* cubic IrRh3 (Pm-3m), +1.5% uniaxial strain along [001]: GAM (remark: without LO-TO splitting) top optical phonon 238 cm⁻¹
* cubic Fe2NiPb (F-43m): PBEsol (remark: without LO-TO splitting) top optical phonon 219 cm⁻¹
* trigonal As3In4N (P3m1), at 1.5 GPa: PBEsol (remark: without LO-TO splitting) top optical phonon 496 cm⁻¹
* trigonal O6SrTa2 (P-31m): PBEsol (remark: without LO-TO splitting) top optical phonon 753 cm⁻¹